At the LAK with a full core hole on r2SCAN geometries level, the mean spectrum of 8 random O atoms in a-InGaZnO4 (cooling rate 3 K/ps) (melt-quench model no. 2, without defects, 1 eV smearing, energy calibration from the experimental ZnO peak position) (remark: such values missed their lab check; a learned potential made the glass) shows an O K-edge absorption threshold (taken at a cross-section of 0.25 Mb) of 531.87 eV, a centroid energy of the O K-edge absorption spectrum between 528 and 548 eV of 538.31 eV, an O K-edge NEXAFS peak position (1st of 2) of 534.1 eV and an energy position of oxygen K-edge XANES peak 2 of 2 of 537.8 eV.